Computed values

rhombohedral strontium orthoborate (R-3c, No. 167) by r2SCAN -> rms displacement at 298 K (Sr, c) 0.112 Å, rms displacement at 298 K (Sr, perpendicular to c) 0.083 Å, rms displacement at 298 K (B, c) 0.106 Å, rms displacement at 298 K (B, perpendicular to c) 0.083 Å, rms displacement at 298 K (O, c) 0.140 Å, rms displacement at 298 K (O, perpendicular to c) 0.088 Å
cubic Bi12SnO20 (I23, No. 197) by r2SCAN -> highest polar longitudinal frequency 634 cm-1